Simulation summary

When CsClF6 in R-3m, No. 166 (uniaxial strain ∥ [11-20]: -1%) is calculated with r2SCAN (remark: doubtful: two programs disagree under PBEsol), the lattice constant a is 5.728 Å and the lattice constant c is 15.19 Å. When NiW3B4 in Cm, No. 8 (applied [100]–[010] shear of +5.4%) is calculated with HISS, the density of states within about 0.2 eV of the Fermi level is 0.216 states/eV per atom, the energy relative to the unstrained cell is 21.02 meV/atom and the shear stress is 12.69 GPa. When Yb2BiTe in R-3m, No. 166 is calculated with PBEsol, the bulk modulus is 44 GPa. We ran WC on LaCuP in P63/mmc, No. 194 and found that its energy of formation is -1.05 eV per atom. We ran r2SCAN on Hf3VC2Si2 in P3m1, No. 156 and found that its density is 9.590 g/cm³, its mean distance to the nearest neighbour is 2.329 Å, its lattice constant a is 3.208 Å, its lattice constant c is 12.95 Å and its mean distance from the V site to its 3 nearest neighbours is 2.122 Å. When SrCaZn2Cl8 in I-4 is calculated with DD-PBE0, the computed band gap is 7.36 eV. When Ni2PdSn in P63/mmc, No. 194 is calculated with PBEsol, the lowest optical phonon at the zone centre (negative if imaginary) is 74.78 cm⁻¹. When BaNi2Sn2O7 in I4/mmm, No. 139 is calculated with SevenNet-0 (machine-learned potential) (remark: not the ground state), the bulk modulus is 152 GPa.